Calculated properties

An O atom (bonded to 1 In and 3 Zn; 3.55 Å from the defect) at an O vacancy (charge 0; the missing O was bonded to 1 In, 1 Ga and 1 Zn; nearest metals In at 1.6 Å, Ga at 1.7 Å, Zn at 2.2 Å, Zn at 3.0 Å and Ga at 3.6 Å) in non-crystalline InGaZnO₄ was studied in HSE06 on r2SCAN geometries (remark: such values missed their lab check; a learned potential made the glass; the sign means little, as η is near 1), where its ¹⁷O quadrupolar coupling constant C_Q equals -1.14 MHz.